{"formula": "Zn6Cu6Mg", "sg": "P6/mmm, hexagonal", "case": "Mg_Zn^0 center (15-fold site), 39-atom supercell", "xc": "hybrid DFT (HSE06)", "N(E) within ~0.4 eV of EF [states/eV per atom]": 0.228}